DFT results

[HSE06 + Boltzmann transport with a constant mean free path] Lu4PdGa12 intermetallic [Im-3m, no. 229], r2SCAN lattice parameters and atomic positions (remark: the same calculation in r2SCAN missed its lab check): nH(295 K) from the magnitude of the mean Hall coefficient = 4.95 ×10²² cm⁻³, Hall-effect mobility at 295 K per nm of carrier mean free path = 0.428 cm²/(V s)
[transition-state theory on HSE06-D3(BJ)//r2SCAN+rVV10 with a ωB97M-V cluster correction] Si(111) with a monolayer of H (one on each outermost Si atom), etch step (*Si)GeH2F + HF(g) + H2O(g) → *SiH + GeH2F2(g) + H2O(g) (HF breaking the last Ge-Si back bond, with H2O as the proton's relay), 1.15 nm² surface cell (remark: r2SCAN+rVV10 missed its lab check on barriers): log10(k/s⁻¹) for barrier crossing from the adsorbed state at 25 °C = -24.8, log10(k/s⁻¹) for barrier crossing from the adsorbed state at 250 °C = -9.7, log10(k/s⁻¹) for barrier crossing from the adsorbed state at 600 °C = -1.7
[PBE0-D3(BJ)] gaseous TiF3Cl: dipole moment μ = 0.15 D, highest occupied molecular orbital (HOMO) energy = -10.21 eV, calculated ΔE_HOMO-LUMO = 6.94 eV, zero point energy = 22.6 kJ/mol, standard molar entropy S°_m(298 K) = 330 J/(mol K), harmonic IR peak position of the most intense band = 804 cm⁻¹
[GGA-PBEsol] Cu self-diffusion along the coincidence interface of Cu(111) with O-terminated α-quartz SiO2(0001), coincidence-site match of 4:1 surface cells, θ = 0°, SiO2 strain 2.8%, 2.8% (remark: the same calculation in r2SCAN missed its lab check; an idealized interface; may depend on the cell's width): Cu self-interstitial migration energy along [-101] = 0.42 eV, Cu self-interstitial migration energy along [1-21] = 0.42 eV
[r2SCAN + Boltzmann transport with a constant relaxation time] Na2HgPb [Cmcm], r2SCAN structure, axes c < b < a (remark: this method missed its lab check on Hall coefficients for a constant mean free path; a component's sign depends on the scattering that is assumed; so anisotropic that a polycrystal's value can lie far from the mean): initial slope dρ_H/dB of the ordinary Hall resistivity for B ∥ a at 295 K (negative if electron-like) = -10.0 ×10⁻¹⁰ m³/C, ordinary low-field Hall coefficient RH for B ∥ b at 295 K (negative for electrons) = 47.9 ×10⁻¹⁰ m³/C, normal Hall coefficient at 295 K in a weak magnetic field parallel to c (negative for n-type conduction) = 34.4 ×10⁻¹⁰ m³/C, direction-averaged initial slope dρ_H/dB of the ordinary Hall resistivity at 295 K (negative if electron-like) = 24.1 ×10⁻¹⁰ m³/C
[r2SCAN on HSE06 geometries] Si2N2O [Cmc21, no. 36], complex of silicon-site aluminum and an interstitial hydrogen atom, charge -1, spin 1/2, about C1 symmetry, nucleus: O with 2 Si at 1.61 to 1.63 Å, 2.46 Å from the atom with the most spin (remark: this charge is never the stable one): electric quadrupole interaction constant eQV_zz/h of O-17 = -5.14 MHz, net spin within the atom's Voronoi cell = 0.021 electrons
[PBE0-D3(BJ) on r2SCAN+rVV10 geometries] non-crystalline Na2Si2O5, reaction Na-O + H2O → Na-OH + H-O of one molecule with one Na-O bond, at one 2.2 Å bond picked for a low transition state and for a low product, with the attacked Na bonded to 3 O, and the leaving O to 1 Si and 2 Na at angles of 87° and 145° to the bond (remark: the same calculation in r2SCAN+rVV10 missed its lab check on reaction energies; a learned potential made the glass; other bonds change too; the search is unsure in glasses with a metal; the product is barely a minimum): energy of reaction from the separated gas molecule and glass, negative when energetically favored = -0.97 eV
[r2SCAN+rVV10] RuCpEt(CO)2 adsorbed on bare Ru(0001), undissociated, 0.99 molecules/nm² (remark: at best metastable, as a reacted form is lower in r2SCAN+rVV10): surface distortion energy = 0.34 eV, E_def(adsorbate) = 2.87 eV, interaction energy of the deformed adsorbate and surface = -6.43 eV, ΔEc,nl on adsorption (nonlocal dispersion term) = -1.11 eV
[r²SCAN] Mo at the Rh(111)/β-Si3N4(0001) coincidence interface, substituting on the most compressed Rh site, one solute atom per 1.56 nm², matched at 25:3 surface cells, rotated by 30°, Si3N4 strained by 2% and 2% (remark: not checked against measurements; an idealized interface, with no sites tried inside the Si3N4): solute segregation energy, referenced to a substitutional site in bulk Rh (negative values favour segregation) = -0.05 eV
[r2SCAN+rVV10] clean RuAl(110), C atom (in C6H15NSi; bonded to 3 H and C; one of 4 alike) of reacted SiH3(NiPr2) (split into C6H15NSi (on Al and Ru) and 2 × H (on Ru)), adsorption density 1.00 nm⁻² (remark: other products may be lower): r(C-H) = 1.09 Å, interatomic distance between bonded C atoms = 1.53 Å, height z (z = 0 at the top heavy atom of the adsorbate-free surface) = 4.4 Å
[HSE06 + Boltzmann transport with a constant mean free path] In2Bi intermetallic [P63/mmc, no. 194], r2SCAN lattice parameters and atomic positions (remark: not checked against measurements; without dispersion, so weakly bound layers or chains may lie too far apart): Δρ⊥/ρ0 (orbital, averaged over three axes, Bλ = 100 T·nm) = 4.2 %, Δρ⊥/ρ0 (orbital, averaged over three axes, Bλ = 1000 T·nm) = 76 %, relative resistivity change from orbital motion in a longitudinal magnetic field, averaged over three axes at Bℓ = 100 T nm = 1.6 %, relative resistivity change from orbital motion in a longitudinal magnetic field, averaged over three axes at Bℓ = 1000 T nm = 24 %
[B2GP-PLYP-D3(BJ)//ωB97X-D3(BJ)] gas-phase ion-pair formation e⁻ + InHMe2 → InMe2⁺ + H⁻ + e⁻ (remark: not checked against measurements): 0 K thermochemical limit for the reaction = 8.19 eV
[r2SCAN+rVV10] bare Cu(111), surface Cu atom (bonded to 9 Cu, and to Cl of the adsorbate; 0.1 Å above the adsorbate-free surface's top heavy atom) beside intact adsorbed AsCl3, coverage 1.14 per nm² (remark: at best metastable, as a reacted form is lower): smallest bonded Cu–Cu distance = 2.51 Å, d_max(Cu–Cu) = 2.58 Å, copper–chlorine bond distance to the adsorbate = 2.49 Å
[LAK on r2SCAN geometries] a-InGaZnO4 model prepared by cooling at 270 K/ps, Zn atom (bonded to 4 O; to 5 O without the defect; 3.28 Å from the defect) at an O vacancy holding two H (charge +2; as one H on metal and a hydroxyl; the missing O was bonded to 1 In, 1 Ga and 2 Zn; nearest metals Ga at 1.8 Å, Zn at 2.1 Å, In at 2.3 Å, Zn at 2.5 Å and Zn at 3.3 Å) (remark: such values missed their lab check; a learned potential made the glass): zinc-67 quadrupolar coupling C_Q = 21.7 MHz
[ωB97M-V//ωB97X-D3(BJ)] gas-phase dissociative ionization e⁻ + AlMe(vinyl) → AlMe⁺ + C2H3 + 2 e⁻ (remark: not checked against measurements): 0 K thermochemical limit for the reaction = 9.85 eV
[optB88-vdW//r2SCAN+rVV10] bare C54-TiSi2(001) slab, inhibitor layer of (dimethylamino)trimethylsilane (bound by SiMe3(NMe2) → SiC3H9* + C2H6N*), 1.57 nm² supercell (remark: r2SCAN+rVV10 missed its lab check on layers' densities and losses; its electronic state is in doubt; the slab has a lower form): coverage-dependent reaction energy per added molecule (0.6 to 1.3 molecules per nm²) = -1.27 eV, coverage-dependent reaction energy per added molecule (1.3 to 1.9 molecules per nm²) = -0.59 eV